Ti4Pt (R-3m) | PET-OMat-S (machine-learned potential) | bulk modulus: 128 GPa